DFT results

Crystal  Theory  Distance to the nearest N atom (at the easiest hop's saddle) [Å]  Height above the clean surface's outermost atom (at the easiest hop's saddle) [Å]  Bader charge (at the easiest hop's saddle) [e]  Magnitude of its Hirshfeld spin moment (at the easiest hop's saddle) [μB]
isolated manganese adatom supported on monolayer hexagonal BN  r²SCAN+rVV10  3.46  3.35  0.05  5.01